Simulation summary

formula	symmetry	system	method	result
monoclinic Y2BC	No. 12	-	r2SCAN+rVV10	D(E_F) 0.40 per eV per atom
trigonal La2AgGa3	No. 156	-	DFT-r2SCAN	CIELAB lightness 80; CIELAB a* (+ red, − green) 0.00; b* coordinate in CIELAB colour space 0.00; metric chroma C*_ab 0.00
CsSm(SeO3)2	C2/c	-	DFT-r2SCAN	ΔH_f -1.90 eV per atom
tetragonal CaLaBi	No. 139	-	r2SCAN+rVV10	partial DOS of Ca 3d states at E_F per eV and Ca atom 0.24; partial DOS of La 5d states at E_F per eV and La atom 1.25; partial DOS of La 4f states at E_F per eV and La atom 0.14; partial DOS of Bi 6s states at E_F per eV and Bi atom 0.004; partial DOS of Bi 6p states at E_F per eV and Bi atom 0.094
Ag3SiCl2F6	C2/m	-	DFT-r2SCAN	partial DOS of Ag 4d states at E_F per eV and Ag atom 0.63; partial DOS of Si 3p states at E_F per eV and Si atom 0.003; partial DOS of Cl 3p states at E_F per eV and Cl atom 0.65; partial DOS of F 2p states at E_F per eV and F atom 0.048
monoclinic C14H12Cl2Te2	No. 15	-	r2SCAN+rVV10	ΔH_f -0.01 eV per atom
spinel CdAl2S4	No. 227	-	r2SCAN + spin-orbit coupling	valence-band spin splitting 0.00 meV; spin-splitting coefficient α_VB 0.00 eV Å; conduction-band spin splitting 0.00 meV; spin-splitting parameter α of the conduction band 0.00 eV Å
Ca2MgSnN	P4/mmm	-	DFT-r2SCAN	Fermi-level DOS including spin-orbit effects 0.36 per eV per atom
monoclinic BaAg2In3	No. 12	-	DFT-r2SCAN	ρλ product along the least favorable axis 57.3 ×10⁻¹⁶ Ω m²
orthorhombic CaCuAl	No. 57	-	DFT-r2SCAN	unscreened plasma frequency 3.58 eV; square root of the mean-square Fermi velocity 4.46 ×10⁵ m/s; product of resistivity and mean free path 19.2 ×10⁻¹⁶ Ω m²; minimum unscreened plasma frequency 2.72 eV; ω_p,max 4.27 eV; figure of merit ρλ along the optimal transport axis 14.1 ×10⁻¹⁶ Ω m²
Ir2ZrAl	I4/mmm	-	DFT-r2SCAN	D(E_F) 0.20 per eV per atom
triclinic NbOF3	No. 2	-	r2SCAN+rVV10 shifted to the HSE06 gap	refractive index in the long-wavelength limit 1.66; electronic part of the relative permittivity (ε_el) 2.76; refractive index at 589 nm 1.69; static electronic birefringence 0.089; Δn at 589 nm 0.101; Abbe number (ν_d) 34
MgIrBr6	C2/m	-	r2SCAN+rVV10	convex hull distance ΔE_hull 70 meV atom⁻¹; atomization energy per atom 3.05 eV per atom; volumetric mass density 5.10 g cm⁻³; E_form (SOC) -0.779 eV per atom
triclinic SbICl4	No. 1	-	r2SCAN+rVV10	Sb-site V_zz -26.4 ×10²¹ V/m²; asymmetry parameter of the electric field gradient at Sb 0.13; modulus of the antimony nuclear quadrupole coupling e²Qq/h 346 MHz; highest Sb NQR frequency 103 MHz; I-site V_zz 170 ×10²¹ V/m²; asymmetry parameter of the electric field gradient at I 0.15
orthorhombic Sr2FeGe2O7	No. 18	-	r2SCAN+U	electron effective mass for density of states calculations 0.44 m_0; effective density of states at the conduction band edge at 300 K 7.3e+18 cm^-3; energy distance to the next-lowest conduction band with the same spin orientation 1.65 eV; valence band DOS mass 19 m_0; N_v at 300 K 2e+21 cm^-3; energy offset ΔE to the next same-spin valence band 1.75 eV
monoclinic Fe2RuI8	No. 12	-	r2SCAN+U+rVV10	effective hole mass along the crystallographic c axis 2.0 m_0; b-axis hole effective mass 2.4 m_0
Sr2In2Sn	C2/m	119Sn Mössbauer spectrum	DFT-r2SCAN	isomer shift at Sn nuclei (CaSnO3 or SnO2 standard) 1.91 mm/s; ΔE_Q(Sn) 0.58 mm/s; Sn-site V_zz -6.46 ×10²¹ V/m²; asymmetry parameter of the electric field gradient at Sn 0.68
C10H16BrN2O2S4Sb	P-1	-	r2SCAN+rVV10	sulfur 3p occupation number per atom 4.2; centroid of the occupied S 3p PDOS (E_VBM = 0) -2.19 eV; bromine 4p occupation number per atom 5.6; centroid of the occupied Br 4p PDOS (E_VBM = 0) -0.95 eV
Y4AuAl3	P4/mmm	-	DFT-r2SCAN	reflectance (λ = 450 nm) 55 %; reflectance (λ = 550 nm) 59 %; reflectance (λ = 633 nm) 60 %; reflectance (λ = 650 nm) 60 %
tetragonal Mg3Pt12Zn	No. 123	-	DFT-r2SCAN	stiffness matrix element C11 283 GPa; stiffness matrix element C12 174 GPa; stiffness matrix element C13 176 GPa; stiffness matrix element C33 286 GPa; stiffness matrix element C44 110 GPa; stiffness matrix element C66 109 GPa
hexagonal GdCo3B2	No. 191	-	DFT-r2SCAN	boron 2p occupation number per atom 2.6; B 2p-band center vs. E_F (occupied states) -3.84 eV
orthorhombic Sr3Mg4Pt4	No. 71	-	DFT-r2SCAN	⟨V_Bader⟩(Sr) 18.8 Å³; ⟨V_Bader⟩(Mg) 7.5 Å³; ⟨V_Bader⟩(Pt) 41.1 Å³
rhombohedral Li2Ba2TeO6	No. 166	-	DFT-r2SCAN	electron effective mass for density of states calculations 0.52 m_0; effective density of states at the conduction band edge at 300 K 9.5e+18 cm^-3; spacing of the two lowest CBs 1.73 eV; effective hole mass 2.5 m_0; valence band DOS mass 3.2 m_0; N_v at 300 K 1.4e+20 cm^-3
tetragonal Ba2FeO4	No. 139	-	r2SCAN+U	Ba-site V_zz 1.01 ×10²¹ V/m²; asymmetry parameter of the electric field gradient at Ba 0.00; modulus of the barium nuclear quadrupole coupling e²Qq/h 5.77 MHz; highest Ba NQR frequency 2.88 MHz; Fe-site V_zz -5.39 ×10²¹ V/m²; asymmetry parameter of the electric field gradient at Fe 0.00
Y2Pd14B5	I41/amd	-	DFT-r2SCAN	partial DOS of Y 4d states at E_F per eV and Y atom 0.30; partial DOS of Pd 4d states at E_F per eV and Pd atom 0.22; partial DOS of B 2p states at E_F per eV and B atom 0.33
CsGa(SeO4)2	P-3	-	DFT-r2SCAN	modulus of the gallium nuclear quadrupole coupling e²Qq/h 1.74 MHz; highest Ga NQR frequency 0.872 MHz; Se-site V_zz -6.72 ×10²¹ V/m²; asymmetry parameter of the electric field gradient at Se 0.00
monoclinic La2Au2Ga3	No. 12	-	DFT-r2SCAN	gallium 4s occupation number per atom 1.1; Ga 4s-band center vs. E_F (occupied states) -6.41 eV; gallium 4p occupation number per atom 2.2; Ga 4p-band center vs. E_F (occupied states) -2.85 eV
trigonal YAgAu2Al2	No. 164	-	DFT-r2SCAN	width of the photon-energy range with hyperbolic dispersion 0.00 eV; mean interband ε″ (800–2500 nm) 33
monoclinic KLiFeBr5	No. 15	-	r2SCAN+U+rVV10	electron effective mass 41.00 m_0
tetragonal Rb2CaYbSb2	No. 115	-	r2SCAN+rVV10	calculated energy band gap 0.29 eV
Hg2SnSiP4	I-4	-	r2SCAN shifted to the HSE06 gap	calculated E_onset − E_g 0.13 eV; direct absorption onset at α = 10 μm⁻¹ 2.18 eV; direct optical absorption coefficient α at λ = 589 nm 8.3 per μm; theoretical maximum power conversion efficiency of a 0.5 μm thick solar cell from direct absorption 29.2 %
triclinic C2H8Cl2N4O2Zn	No. 2	-	r2SCAN + spin-orbit coupling	valence-band spin splitting 0.00 meV; spin-splitting coefficient α_VB 0.00 eV Å; conduction-band spin splitting 0.00 meV; spin-splitting parameter α of the conduction band 0.00 eV Å